Calculated properties

- Li(NH3)2NH2 (C222_1, No. 20): r2SCAN + SOC valence spin splitting 0.00 meV, conduction spin splitting 0.00 meV
- YScH2Cl4 (P-6m2, No. 187): r2SCAN + SOC valence spin splitting 0.00 meV, conduction spin splitting 0.00 meV
- CsB3H8 (cesium octahydridotriborate) (Cmcm, No. 63): r2SCAN + SOC valence spin splitting 0.00 meV, valence spin splitting coefficient α 0.00 eV Å, conduction spin splitting 0.00 meV, conduction spin splitting coefficient α 0.00 eV Å
- CaH4I2O10·4H2O (C2/c): r2SCAN + SOC valence spin splitting 0.00 meV, valence spin splitting coefficient α 0.00 eV Å, conduction spin splitting 0.00 meV, conduction spin splitting coefficient α 0.00 eV Å
- C15H10N2O (P-1, No. 2): r2SCAN + SOC valence spin splitting 0.00 meV, valence spin splitting coefficient α 0.00 eV Å, conduction spin splitting 0.00 meV, conduction spin splitting coefficient α 0.00 eV Å
- C4H9ClN2 (C2/c, No. 15): r2SCAN + SOC valence spin splitting 0.00 meV, valence spin splitting coefficient α 0.00 eV Å, conduction spin splitting 0.00 meV, conduction spin splitting coefficient α 0.00 eV Å
- C7H5Br2NS (P2_1/c, No. 14): r2SCAN + SOC valence spin splitting 0.00 meV, valence spin splitting coefficient α 0.00 eV Å, conduction spin splitting 0.00 meV, conduction spin splitting coefficient α 0.00 eV Å
- C12H15ClN2O5 (P-1, No. 2): r2SCAN + SOC valence spin splitting 0.00 meV, valence spin splitting coefficient α 0.00 eV Å, conduction spin splitting 0.00 meV, conduction spin splitting coefficient α 0.00 eV Å
- C17H11IN6 (Cc, No. 9): r2SCAN + SOC valence spin splitting 21 meV, valence spin splitting coefficient α 0.08 eV Å, conduction spin splitting 0.00 meV
- SnSe2 (Fd-3m): r2SCAN + SOC valence spin splitting 0.00 meV, valence spin splitting coefficient α 0.00 eV Å, conduction split off energy 0.023 eV, conduction spin splitting 0.00 meV, conduction spin splitting coefficient α 0.00 eV Å
- CaAg2GeS4 (I-42m): r2SCAN + SOC valence spin splitting 0.00 meV, conduction spin splitting 0.00 meV
- Hf3Au4Sn4 (I-42m): r2SCAN + SOC valence spin splitting 8 meV, valence spin splitting coefficient α 0.36 eV Å, conduction spin splitting 11 meV, conduction spin splitting coefficient α 0.19 eV Å
- CdSb2F12 (P-1, No. 2): r2SCAN + SOC valence spin splitting 0.00 meV, valence spin splitting coefficient α 0.00 eV Å, conduction spin splitting 0.00 meV, conduction spin splitting coefficient α 0.00 eV Å
- C4H2N5O6Rb (Pc): r2SCAN + SOC valence spin splitting 0.00 meV, conduction spin splitting 0.00 meV
- Rb4La3ScSe8 (R-3m): r2SCAN + SOC valence spin splitting 0.00 meV, valence spin splitting coefficient α 0.00 eV Å, conduction spin splitting 0.00 meV, conduction spin splitting coefficient α 0.00 eV Å
- K2Si4O9 (potassium tetrasilicate) (P6_3/m, No. 176): r2SCAN + SOC valence spin splitting 0.00 meV, valence spin splitting coefficient α 0.00 eV Å, conduction spin splitting 0.00 meV, conduction spin splitting coefficient α 0.00 eV Å
- OsSbTe (P21/c): r2SCAN + SOC valence spin splitting 0.00 meV, valence spin splitting coefficient α 0.00 eV Å, conduction spin splitting 0.00 meV, conduction spin splitting coefficient α 0.00 eV Å
- GaHfF5 (C2/c, No. 15): r2SCAN + SOC valence spin splitting 0.00 meV, valence spin splitting coefficient α 0.00 eV Å, conduction split off energy 0.22 eV, conduction spin splitting 0.00 meV, conduction spin splitting coefficient α 0.00 eV Å
- Pb3Se2S (Immm, No. 71): r2SCAN + SOC valence spin splitting 0.00 meV, valence spin splitting coefficient α 0.00 eV Å, conduction spin splitting 0.00 meV, conduction spin splitting coefficient α 0.00 eV Å
- BaGaNpO6 (P312, No. 149): r2SCAN + SOC valence spin splitting 230 meV, conduction spin splitting 38 meV, conduction spin splitting coefficient α 0.12 eV Å
- Ba(BF4)F (Pmn2_1, No. 31): r2SCAN + SOC valence spin splitting 0.00 meV, conduction spin splitting 0.00 meV
- Ba3Sc(CO3)F7 (Cmcm): r2SCAN + SOC valence spin splitting 0.00 meV, valence spin splitting coefficient α 0.00 eV Å, conduction spin splitting 0.00 meV, conduction spin splitting coefficient α 0.00 eV Å
- CsZn2SbBr8 (R-3, No. 148): r2SCAN + SOC valence spin splitting 0.00 meV, valence spin splitting coefficient α 0.00 eV Å, conduction split off energy 0.45 eV, conduction spin splitting 0.00 meV, conduction spin splitting coefficient α 0.00 eV Å
- BaCu2SnSe4 (BCTSe) (Ama2, No. 40): r2SCAN + SOC valence spin splitting 0.00 meV, valence spin splitting coefficient α 0.08 eV Å, conduction spin splitting 0.00 meV
- RbY(SO4)2 (P-3, No. 147): r2SCAN + SOC valence spin splitting 0.00 meV, valence spin splitting coefficient α 0.00 eV Å, conduction spin splitting 0.00 meV, conduction spin splitting coefficient α 0.00 eV Å
- K2HgSiTe4 (I-42m, No. 121): r2SCAN + SOC valence spin splitting 0.00 meV, conduction spin splitting 0.00 meV, conduction spin splitting coefficient α 0.19 eV Å
- Cs4Cd2PbSn (Amm2, No. 38): r2SCAN + SOC valence spin splitting 14 meV, valence spin splitting coefficient α 0.34 eV Å, conduction spin splitting 15 meV, conduction spin splitting coefficient α 0.34 eV Å
- K2MoO4 (C2/m): r2SCAN + SOC valence spin splitting 0.00 meV, valence spin splitting coefficient α 0.00 eV Å, conduction spin splitting 0.00 meV, conduction spin splitting coefficient α 0.00 eV Å
- NbS2I2 (P-1, No. 2): r2SCAN + SOC valence spin splitting 0.00 meV, valence spin splitting coefficient α 0.00 eV Å, conduction spin splitting 0.00 meV, conduction spin splitting coefficient α 0.00 eV Å
- Hg2AsBr (Pmma, No. 51): r2SCAN + SOC valence spin splitting 0.00 meV, valence spin splitting coefficient α 0.00 eV Å, conduction spin splitting 0.00 meV, conduction spin splitting coefficient α 0.00 eV Å
- NbAtCl3 (Immm, No. 71): r2SCAN + SOC valence spin splitting 0.00 meV, valence spin splitting coefficient α 0.00 eV Å, conduction spin splitting 0.00 meV, conduction spin splitting coefficient α 0.00 eV Å
- C13H17NO3S3 (P-1): r2SCAN + SOC valence spin splitting 0.00 meV, valence spin splitting coefficient α 0.00 eV Å, conduction spin splitting 0.00 meV, conduction spin splitting coefficient α 0.00 eV Å